Calculated properties

According to scalar-relativistic Hartree-Fock, a pair of neutral Si and Pb atoms in vacuum (head-on approach along the lowest potential curve found, at the stated c.m. energy) (remark: not checked against measurements; lacks spin-orbit coupling, which matters here) has a minimum interatomic separation R$_{min}$ in a collision at 1 eV of 2.043 angstrom, a minimum interatomic separation R$_{min}$ in a collision at 3 eV of 1.918 angstrom, a minimum interatomic separation R$_{min}$ in a collision at 10 eV of 1.657 angstrom, a minimum interatomic separation R$_{min}$ in a collision at 30 eV of 1.378 angstrom and a minimum interatomic separation R$_{min}$ in a collision at 100 eV of 1.080 angstrom.
According to scalar-relativistic MP2, an isolated pair of neutral S and As atoms (lowest electronic state found, head-on collision, by centre-of-mass energy) (remark: not checked against measurements) has a minimum interatomic separation R$_{min}$ in a collision at 1000 eV of 0.509 angstrom.